Computed values

- polar orthorhombic (Pca21) ZrO₂ with Mg on 6.25% of the cation sites and compensating vacancies on 3.12% of the O sites, (111) film, 0% biaxial strain, Zr₃₀Mg₂O₆₂ SQS cell, single domain, axis 1 = long axis, axis 3 ∥ P (fluorite reference): r2SCAN meta-GGA (remark: not checked against measurements) elastic constant C44 66 GPa, elastic constant C55 64 GPa, elastic constant C66 89 GPa
- neutral Li atom interacting with a neutral Nb atom in vacuum, lowest-energy electronic solution found, classical scattering integral over the repulsive part of the pair potential, energy as ECM: scalar-relativistic r²SCAN (remark: not checked against measurements) momentum-transfer cross section (at 100 eV) 2.00 Å², momentum-transfer cross section (at 300 eV) 1.03 Å², momentum-transfer cross section (at 1000 eV) 0.438 Å², momentum-transfer cross section (at 3000 eV) 0.163 Å²
- the reaction Ti(HBr)(NH2)Br* → Ti(NH2)Br* + HBr* on N/Ti-terminated TiN(100): rev-vdW-DF2 (remark: freeing the products takes more than this barrier; a reactant or product has no intact minimum) Ti-Br distance in the transition state (breaking bond) 3.38 Å, magnitude of the transition state's imaginary frequency (rigid slab) 28 cm-1, net Bader charge on the adsorbate in the transition state -0.15 e, zero-point correction to the forward barrier 0.00 eV
- gaseous ScF, name: scandium monofluoride: ωB97M-V//ωB97X-D3(BJ) (remark: spin-contaminated) change in the anion's energy on relaxing from the neutral's geometry -0.08 eV
- wurtzite Al₀.₆₇Sc₀.₃₃N with 4.17% Y on the cation sublattice, stress-free, Al₃₀Sc₁₆Y₂N₄₈ SQS supercell, one configuration: DFT-LDA longitudinal sound speed along c at open circuit 8.24 km/s
- CH₃OH adsorbed on the Ru(0001) surface with 1.3 preadsorbed EtCp ligands per nm², slab cell with a surface area of 1.59 nm²: r²SCAN+rVV10//rev-vdW-DF2 (remark: the same calculation in rev-vdW-DF2 missed its lab check on clean surfaces) adsorption energy (negative if bound) -0.80 eV
- gas-phase reaction Ti(iPr)Cl3 → TiHCl3 + propene: ωB97M-V//PBE0-D3(BJ) (remark: not checked against measurements; the saddle lies below the separated products) activation enthalpy at 298 K (one step) 133.9 kJ/mol, Gibbs energy of activation at 298 K and 1 bar (one step) 137 kJ/mol, Gibbs energy of activation at 500 K and 1 bar (one step) 139 kJ/mol, Gibbs energy of activation at 700 K and 1 bar (one step) 141 kJ/mol
- zircon (ZrSiO₄), interstitial Ar (Arᵢ): r2SCAN meta-GGA Bader charge of the Ar atom (defect charge 0) -0.05 e
- amorphous InGaZnO₄ bearing 6.9 OH groups per square nanometer, C atom (in C2H5Zn; bonded to 2 H, C and Zn) of the adsorbed product of the step O-H* + ZnEt2 → O-ZnEt* + C2H6, at a coverage of 0.86/nm²: r²SCAN ΔSCF on r²SCAN+rVV10 geometries (remark: its lab check passed, but had no case like this; one small patch, and a learned potential made the glass; the surface is metastable, as it has a lower form; the product may have lower forms) core-level C 1s binding energy (from the vacuum level of the adsorbate-free surface, calibrated to one measured line) 288.65 eV
- Al(C2H5)2Cp adsorbed on Al/Rh-terminated RhAl(110): rev-vdW-DF2 (remark: this method missed its lab check on binding energies) harmonic free energy of adsorption at 10 Pa (200 °C) -0.97 eV, harmonic free energy of adsorption at 10 Pa (300 °C) -0.63 eV, harmonic free energy of adsorption at 10 Pa (400 °C) -0.29 eV
- neutral Te atom interacting with a neutral Bi atom in vacuum, lowest-lying state found, measured from the free-atom dissociation limit: scalar-relativistic LDA (remark: not checked against measurements; lacks spin-orbit coupling, which matters here) interaction energy (2 Å apart) 2.340 eV, interaction energy (2.2 Å apart) -1.774 eV, interaction energy (2.4 Å apart) -3.418 eV
- the aqueous cleavage of the Si-H bond of SiH(GeH3)F-H (a cluster model of SiGe) by HF, 3 further explicit waters, etchant at 1 mol/L, associative path: ωB97M-V/SMD//B3LYP-D4 (remark: this method missed its lab check) Gibbs energy of the reactant complex relative to the separated reactants (25 °C) 28.0 kJ/mol, Gibbs energy of the first transition state relative to the separated reactants (Si-F forms, 25 °C) 32.4 kJ/mol, Gibbs energy of the intermediate relative to the separated reactants (adduct, 25 °C) 25.0 kJ/mol, Gibbs energy of the second transition state relative to the separated reactants (Si-H breaks and H transfer, 25 °C) 63.3 kJ/mol, Gibbs energy of the product complex relative to the separated reactants (25 °C) -69.5 kJ/mol
- C (Fd-3m), Se on C's site, charge +2, no free-carrier scattering, 1e20 defects/cm³, 300 K, relaxation-time approximation: PBEsol (partly with r²SCAN force constants) + T-matrix and Boltzmann transport (remark: the same calculation in r2SCAN missed its lab check on dopants that give free carriers; from a small supercell, whose images affect the defect strongly) phonon frequency (below which 50% of the heat is carried) 11 THz, phonon mean free path (below which 50% of the heat is carried) 180 nm
- CrB-type MoB, (001) single crystal, transport along [100], fully diffuse surface scattering (p = 0): r²SCAN + a Boltzmann size-effect model (remark: not checked against measurements; its bulk resistivity comes from a calculation that missed its lab check) square-wire resistivity at 295 K (5 nm wide) 37.9 μΩ cm, square-wire resistivity at 295 K (10 nm wide) 26.8 μΩ cm, square-wire resistivity at 295 K (20 nm wide) 21.3 μΩ cm
- amorphous In-Ga mixed oxide with a molar In-to-Ga ratio of 1:1, O atom (bonded to 3 In and 1 Ga; 3.97 Å from the defect) at interstitial H (charge -1; as a hydroxyl; nearest metals Ga at 2.5 Å, In at 2.7 Å, Ga at 2.8 Å, In at 3.1 Å and Ga at 3.3 Å): r2SCAN meta-GGA (remark: not checked against measurements; a learned potential made the glass; it may ionize in a larger cell; metals trap two of the electrons, and in HSE06 such forms are almost never as stable as charge +1; includes a lasting rearrangement of the glass; without the cell's charged background, about 0.2 eV higher per unit of positive charge; with the core hole its sign may differ) initial-state O 1s binding-energy shift (relative to its element's mean in the defect-free film) -0.36 eV, initial-state O 1s binding-energy shift (relative to the same atom without the defect) -0.12 eV
- neutral Co atom interacting with a neutral Zn atom in vacuum, lowest-lying state found, measured from the free-atom dissociation limit: scalar-relativistic r²SCAN (remark: not checked against measurements) interaction energy (0.6 Å apart) 664.7 eV, interaction energy (0.7 Å apart) 389.3 eV, interaction energy (0.8 Å apart) 237.2 eV
- aqueous cleavage of the Si-Si bond of Si(OSiH3)(SiH3)(OH)-SiH3 (a cluster model of silicon with oxygen) by HF2⁻, extra explicit waters: 3, etchant: 1 M, mechanism: associative: LC-ωPBE-D3(BJ)/SMD//B3LYP-D4 (remark: this method missed its lab check) Gibbs energy of the reactant complex relative to the separated reactants (25 °C) 25.5 kJ/mol, Gibbs energy of the first transition state relative to the separated reactants (Si-F forms and 2 H transfers, 25 °C) 44.5 kJ/mol, Gibbs energy of the first intermediate relative to the separated reactants (adduct, 25 °C) 41.1 kJ/mol, Gibbs energy of the second transition state relative to the separated reactants (Si-Si breaks, 25 °C) 71.7 kJ/mol, Gibbs energy of the second intermediate relative to the separated reactants (with the bond broken and a new group on the center, 25 °C) 57.0 kJ/mol, Gibbs energy of the third transition state relative to the separated reactants (H transfer, 25 °C) 57.8 kJ/mol
- neutral Au atom interacting with a neutral Pb atom in vacuum, for the lowest state found, signed by the polarity of the lead end: scalar-relativistic r²SCAN dipole moment (1 Å apart) 1.18 D, dipole moment (1.1 Å apart) 1.11 D, dipole moment (1.2 Å apart) 0.89 D, dipole moment (1.3 Å apart) 1.02 D, dipole moment (1.4 Å apart) 0.92 D, dipole moment (1.5 Å apart) 0.73 D
- aqueous oxidation of the Si-H bond of Si(SiH3)3-H (a cluster model of silicon) by H2O2 with NH3, stepwise oxidation by 1 molar preassociated etchant with 3 added explicit waters: B3LYP-D4/C-PCM (remark: this method missed its lab check) Gibbs energy rise at 25 °C (between the two points that set ωB97M-V's barrier) 114.2 kJ/mol
- NH₂- and NH-covered beta-phase Si₃N₄(0001) (6.0 and 6.0 per nm², respectively), reacted atomic O (turned into H2NO (with NH2 from the slab, on Si)), at a coverage of 0.67/nm²: r²SCAN on r²SCAN+rVV10 geometries (remark: other products may be lower) shift of the vacuum level by the adsorbate (relative to the adsorbate-free surface) -0.05 eV
- gaseous Rh(NMe2)2, name: bis(dimethylamido)rhodium: PBE0-D3(BJ)//ωB97X-D3(BJ) (remark: not checked against measurements; a ground state's spin is unsure) adiabatic ionization energy 6.60 eV, adiabatic electron affinity 0.95 eV, anion vertical detachment energy 0.99 eV
- the gas-phase ion-pair formation e⁻ + Nb(O)H → NbO⁺ + H⁻ + e⁻: r²SCAN-D4//ωB97X-D3(BJ) (remark: not checked against measurements) thermochemical threshold energy at 0 K 9.46 eV
- oxygen vacancy near the a-Al₂O₃/a-SiO₂ interface, interface 1, depth 0.6 Å into a-Al₂O₃, CN(Al) = 1, CN(Si) = 1: r2SCAN meta-GGA (remark: one site in one model; a metastable level in HSE06; a lower structure may be missing; the same calculation in HSE06 missed its lab check) transition level above valence band of amorphous Al2O3 (+2/+1) 2.30 eV
- wurtzite Al₀.₇₅Sc₀.₂₅N with charge-compensating vacancies on 4.17% of cation sites and 4.17% of N sites, unstressed, one Al₃₄Sc₁₂N₄₆ SQS, uniform polarity inversion across the flat-layer hexagonal state: DFT (PBEsol) spontaneous polarization (half the charge switched along c) 93.3 μC/cm²
- α-cristobalite SiO₂ cut along the (101) plane and hydroxylated to 4.9 Q³ Si–OH groups per nm², etch step (*O)3Si(NH2) + HCl(g) → (*O)3SiCl + NH3(g) (HCl replacing NH2), A_cell = 1.63 nm²: r²SCAN+rVV10 (remark: this method missed its lab check on barriers; a higher saddle may lie on the way; the saddle covers only a later part of the step) activation barrier (from the start of the path) 0.77 eV, transition-state energy (relative to the separated reactants) -0.10 eV
- non-crystalline In–Ga–Zn oxide with [In]:[Ga]:[Zn] = 1:3:2, O atom (bonded to 1 In and 2 Ga; 3.49 Å from the defect) at an O vacancy holding two H (charge +2; as one H on metal and a hydroxyl; the missing O was bonded to 1 Ga and 3 Zn; nearest metals Ga at 1.7 Å, Zn at 2.1 Å, Zn at 2.2 Å, Zn at 2.7 Å and Ga at 3.0 Å): HSE06 on r²SCAN geometries (remark: such values missed their lab check; a learned potential made the glass; includes a lasting rearrangement of the glass) quadrupole coupling C_Q of ¹⁷O 4.24 MHz
- bare (110)-oriented tungsten surface, C atom (bonded to H, O and 2 C) of intact adsorbed iPrOH, at a coverage of 0.88/nm²: r²SCAN+rVV10 bond length C-H 1.09 Å, bond length C-O 1.47 Å, bond length C-C 1.51 Å, height above the adsorbate-free surface's top heavy atom 3.4 Å
- LaNi₂In (Pmma), relaxed using the r2SCAN functional, b the shortest axis and c the longest: PBEsol + Boltzmann transport with a constant mean free path (remark: not checked against measurements) transverse orbital magnetoresistance Δρ/ρ (averaged over three axes, with field times mean free path at 100 T nm) 2.3 %, transverse orbital magnetoresistance Δρ/ρ (averaged over three axes, with field times mean free path at 1000 T nm) 54 %, longitudinal orbital magnetoresistance Δρ/ρ (averaged over three axes, with field times mean free path at 100 T nm) 1.1 %, longitudinal orbital magnetoresistance Δρ/ρ (averaged over three axes, with field times mean free path at 1000 T nm) 20 %
- gaseous Hf(NEtMe)4, name: tetrakis(ethylmethylamido)hafnium (TEMAH): binary-encounter-Bethe (BEB) theory on Hartree-Fock orbitals with an ωB97M-V threshold (remark: not checked against measurements; Hartree-Fock's electronic state may differ from DFT's) total electron-impact ionization cross section at 8 eV 0.266 Å², total electron-impact ionization cross section at 10 eV 1.37 Å², total electron-impact ionization cross section at 12 eV 2.79 Å², total electron-impact ionization cross section at 15 eV 6.45 Å², total electron-impact ionization cross section at 20 eV 16.0 Å², total electron-impact ionization cross section at 30 eV 30.6 Å²
- gas-phase dissociation OSiMe3 → Si(O)Me2 + CH3, parent molecule: trimethylsiloxyl radical: B2GP-PLYP-D3(BJ)//ωB97X-D3(BJ) (remark: not checked against measurements) bond dissociation energy at 0 K 0.93 eV
- non-crystalline In–Ga–Zn oxide with [In]:[Ga]:[Zn] = 3:1:2, In atom (bonded to 6 O at 2.13 to 2.32 Å), defect-free, melt-quenched sample 1: r²SCAN with semicore states (remark: such values missed their lab check, which had only other elements; a learned potential made the glass; the sign means little, as η is near 1) quadrupole coupling C_Q of ¹¹⁵In 94 MHz
- amorphous TiO₂ surface bearing 4.1 OH groups per nm², reaction C5H7O2* + H* → Hacac at a full inhibitor layer of acetylacetone (enol) (bound by Hacac + OH* → C5H7O2* + H2O; 2.0 per nm²), in-plane cell area 1.46 nm²: transition-state theory on optB88-vdW//r²SCAN+rVV10 (remark: r2SCAN+rVV10 missed its lab check on layers' densities and losses; a higher saddle may lie on the way; one patch of a glass that a learned potential made; the loss may only thin the layer) log10 of the net rate per site in s⁻¹, ignoring competing reactions (150 °C) -1.7, log10 of the net rate per site in s⁻¹, ignoring competing reactions (250 °C) 2.1, log10 of the net rate per site in s⁻¹, ignoring competing reactions (350 °C) 4.7, log10 of the net rate per site in s⁻¹, ignoring competing reactions (450 °C) 6.6